{"formula": "4H-SiC", "sg": "P63mc", "case": "Li on C's site, 4H polytype, quasi-cubic (k) C site, charge -1, Li relaxed off the site, like an interstitial beside a vacancy", "xc": "r²SCAN", "displacement of Li from the lattice site [Å]": 1.46}